DFT results

IrCuAl₂ [No. 67], Pb_Al center (12-fold site), sublattice concentration 1/16; PBE; electronic DOS in a window of about ±0.4 eV centered on the Fermi energy 0.150 states/eV per atom
Hf₂Ti₄C₃N₃ [No. 1]; r2SCAN; electronic DOS in a window of about ±0.4 eV centered on the Fermi energy 0.290 states/eV per atom
Be₃Ga [No. 187], neutral V_Ga center, calculated in a cell of 48 atoms; PBEsol; electronic DOS in a window of about ±0.4 eV centered on the Fermi energy 0.224 states/eV per atom
NaTiO₂ [No. 160]; PBEsol; electronic DOS in a window of about ±0.4 eV centered on the Fermi energy 0.459 states/eV per atom
NbVC [No. 156], neutral Vac_C center, calculated in a cell of 27 atoms; PBEsol; electronic DOS in a window of about ±0.4 eV centered on the Fermi energy 0.721 states/eV per atom
ε-Fe₃N, S_N center, sublattice concentration 1/6; PBE; electronic DOS in a window of about ±0.4 eV centered on the Fermi energy 0.906 states/eV per atom; spin polarization ratio near the Fermi energy -46.21 %; total spin magnetic moment of the cell 36.77 μB; maximum local spin moment 2.103 μB
Hf₇TiC₄N₄ [No. 25], neutral Nᵢ center, calculated in a cell of 32 atoms; r2SCAN+rVV10; electronic DOS in a window of about ±0.4 eV centered on the Fermi energy 0.216 states/eV per atom
NiCdSb₄ [No. 14]; PBE; electronic DOS in a window of about ±0.4 eV centered on the Fermi energy 0.555 states/eV per atom
Cu2SnMoS6 [R3], neutral Mo-on-Cu antisite (3-fold site), 30-atom cell; RPBE; electronic DOS in a window of about ±0.4 eV centered on the Fermi energy 0.439 states/eV per atom
Pt₂GeSi [No. 51], neutral V_Pt center (next to 2 Ge and 4 Si), calculated in a cell of 32 atoms; PBEsol; electronic DOS in a window of about ±0.4 eV centered on the Fermi energy 0.231 states/eV per atom
fluorite-type CoSi₂ [No. 225], Pt_Co center, sublattice concentration 1/8; vdW-DF-cx; electronic DOS in a window of about ±0.4 eV centered on the Fermi energy 0.321 states/eV per atom
KCu₄Se₃ [No. 123], neutral V_K center, calculated in a cell of 32 atoms; PBEsol; electronic DOS in a window of about ±0.4 eV centered on the Fermi energy 0.520 states/eV per atom
Pd2BiSb [P-6m2], neutral Sb interstitial, 32-atom cell; r2SCAN; electronic DOS in a window of about ±0.4 eV centered on the Fermi energy 0.454 states/eV per atom
rhombohedral Sb [R-3m], under -1% of biaxial strain in the (0001) plane; LDA (remark: doubtful); electronic DOS in a window of about ±0.4 eV centered on the Fermi energy 0.215 states/eV per atom
GeSi₄C₄Sn [No. 156]; LDA; electronic DOS in a window of about ±0.4 eV centered on the Fermi energy 0.140 states/eV per atom
Hf2Ti5N7 [C2/m], C substituting for N (site 4 of 4), 14.3% C; r2SCAN; electronic DOS in a window of about ±0.4 eV centered on the Fermi energy 0.370 states/eV per atom
Ir₂Pd [No. 139], ε_biaxial = -0.8%, strain plane (001); RPBE (remark: doubtful: the average over energy may be far from the value at the Fermi level itself, and can even change the other way); electronic DOS in a window of about ±0.4 eV centered on the Fermi energy 1.173 states/eV per atom
Al₂Cu [No. 164], (0001) biaxial strain ε = +2% (a {111} plane of the underlying cubic structure); LDA (remark: doubtful); electronic DOS in a window of about ±0.4 eV centered on the Fermi energy 0.294 states/eV per atom
WNbSe3Te [P3m1], neutral W vacancy, 24-atom cell; optB88-vdW; electronic DOS in a window of about ±0.4 eV centered on the Fermi energy 0.640 states/eV per atom
SnGe [No. 156], Sb_Sn center (next to 4 Sn), sublattice concentration 1/12; LDA; electronic DOS in a window of about ±0.4 eV centered on the Fermi energy 0.151 states/eV per atom
RuO2 [P42/mnm]; r2SCAN; electronic DOS in a window of about ±0.4 eV centered on the Fermi energy 0.562 states/eV per atom
NbWS₄ [No. 187], neutral V_S center (next to 3 Nb), calculated in a cell of 24 atoms; PBE+D3(BJ); electronic DOS in a window of about ±0.4 eV centered on the Fermi energy 0.281 states/eV per atom
TaNbC₂ [No. 166], Si_C center, sublattice concentration 1/14; PBEsol; electronic DOS in a window of about ±0.4 eV centered on the Fermi energy 0.340 states/eV per atom
L12 Au3Ag [Pm-3m], Pb substituting for Ag, 1 in 8; PBEsol; electronic DOS in a window of about ±0.4 eV centered on the Fermi energy 0.317 states/eV per atom
Ti₄Mn₂BeOs [No. 123]; r2SCAN (remark: doubtful); electronic DOS in a window of about ±0.4 eV centered on the Fermi energy 0.748 states/eV per atom
PtBiSb [No. 146]; PBE; electronic DOS in a window of about ±0.4 eV centered on the Fermi energy 0.290 states/eV per atom
NbMoGe2Si2 [Pm], In substituting for Ge (next to 1 Ge, 4 Mo, 1 Nb and 4 Si), 12.5% In; PBE; electronic DOS in a window of about ±0.4 eV centered on the Fermi energy 0.425 states/eV per atom
TlIn [No. 166], Cd_Tl center, sublattice concentration 1/16; PBE (remark: doubtful); electronic DOS in a window of about ±0.4 eV centered on the Fermi energy 0.667 states/eV per atom
TiNiSi₂ [No. 123]; PBEsol; electronic DOS in a window of about ±0.4 eV centered on the Fermi energy 0.507 states/eV per atom
Ti₃CN₂ [No. 164]; PBEsol; electronic DOS in a window of about ±0.4 eV centered on the Fermi energy 0.366 states/eV per atom
Ta₃Sb [No. 223]; PBE; electronic DOS in a window of about ±0.4 eV centered on the Fermi energy 0.470 states/eV per atom
W₂GeSi₃ [No. 38]; PBE; electronic DOS in a window of about ±0.4 eV centered on the Fermi energy 0.159 states/eV per atom